DFT results

According to r2SCAN+rVV10, the band of the Si-O stretch of OH bonded to Mg and Si (one mode per cell) at the reacting site after the step Mg-O-H* + Hf(NMe2)4 → Mg-O-Hf(NMe2)3* + HNMe2 (earlier: MgCp2 binds at O-H and loses Cp as CpH, then H2O replaces the grafted group's Cp with OH, releasing CpH) on α-cristobalite SiO2(101) slab bearing 4.9 single silanols (≡Si-OH) per square nanometer of surface (A_cell = 1.6 nm²) (remark: such values missed their lab check in r2SCAN+rVV10; the product may have lower forms) has a harmonic vibrational frequency of 852 1/cm and a harmonic freq. (deuterated, H → D) of 857 1/cm.